Simulation summary

| formula | symmetry | system | theory | remark | result |
|---|---|---|---|---|---|
| orthorhombic Mg2AsN3 | Cmc2_1 | (001)-oriented surface | r2SCAN | may be polar | surface energy 1.79 J/m² |
| defect chalcopyrite Ga2HgSe4 | I-4 | - | r2SCAN | - | shear modulus 21 GPa; Young's modulus 53 GPa |
| trigonal MnCd2Te3 | P3m1 | - | r2SCAN+rVV10 | - | bulk modulus 42 GPa |
| monoclinic C2F6 | C2/m | - | r2SCAN+D4 | - | lattice energy 30.7 kJ/mol |
| monoclinic NbAlO4 | C2/m | - | r2SCAN | - | volume 11.8 Å³ per atom |
| Mg2SeS | P-4m2 | - | AFQMC on cohesion (with the RPA's size correction) | - | cohesive energy by AFQMC 3.777 eV per atom; share of the cohesive energy that comes from correlation 28 % |
| rhombohedral CaZrB2O6 | R-3 | - | DD-r2SCANH with spin-orbit coupling | - | excess of the least direct gap over the band gap by DD-r2SCANH 0.00 eV |
| B2 AlNi | Pm-3m | (211)-oriented surface, without spin polarization | r2SCAN | - | surface energy 2.07 J/m² |
| tetragonal ZnPdTi4 | P4/mmm | - | r2SCAN | - | shear modulus 58.9 GPa; Young's modulus 154 GPa |
| orthorhombic RbO2 | Immm | - | r2SCAN | - | bulk modulus 24 GPa |
| Sc5Co | C2/m | - | r2SCAN | - | bulk modulus 61 GPa |
| monoclinic Sn2Zn2As3P | C2 | - | a photovoltaic cell's simulation (drift-diffusion, with HSE06's gap and AMSET on r2SCAN's bands) | - | cell efficiency under the laser at 520 nm 20.8 %; fill factor under the laser at 520 nm 77 %; short-circuit current per watt under the laser at 520 nm 418 mA/W; open-circuit voltage under the laser at 520 nm 0.64 V |
| Fe3NiP2 | P-62m | - | r2SCAN | - | formation energy -0.38 eV per atom |
| orthorhombic CoErSi | Pnma | - | r2SCAN | - | formation energy -0.72 eV per atom |
| Ba4BiInO8 | Cmmm | - | HSE06 | - | calculated band gap 2.64 eV |
| orthorhombic Ba3Na4P4 | Immm | - | HSE06 | - | calculated least direct gap 1.07 eV |
| tetragonal Ga4Ti2Zr | I4/mmm | - | r2SCAN | - | shear modulus 77 GPa; Young's modulus 191 GPa |
| trigonal GeSb4Se4 | P-3m1 | - | optB86b-vdW | - | formation energy -0.19 eV per atom |
| βII-FeLi2SiO4 | - | - | derived from the RPA on the spins' coupling (on r2SCAN+U's orbitals) | too small to rank the orders | lead of the best antiparallel order over parallel spins by the RPA 4 meV per magnetic atom |
| cubic Ga2In6PtO8 | Fm-3m | - | HSE06 | - | calculated least direct gap 1.63 eV |
| orthorhombic CoMnB | Fmmm | - | r2SCAN | - | magnetic moment 0.63 μB per atom |
| orthorhombic CuSiO3 | Pmma | - | r2SCAN+U+rVV10 | - | magnetic moment 0.00 μB per atom |
| trigonal PtTe5 | P-3m1 | - | r2SCAN | - | magnetic moment 0.00 μB per atom |
| cubic Al3GaSb4 | P-43m | - | r2SCAN+rVV10 | - | volume 29.0 Å³ per atom |